ordered Sc$_{0.75}$In$_{0.25}$N (space group C2/c, #15) | PBE | energy relative to the C2/m order with 42% unlike pairs -0.401 meV/atom
ordered Mg$_{0.75}$Zn$_{0.25}$O (space group C2/m, #12), 46% unlike-species pairs, C2/m ordering | MACE-MPA-0 (machine-learned potential) | energy relative to the C2/m order with 42% unlike pairs -1.903 meV/atom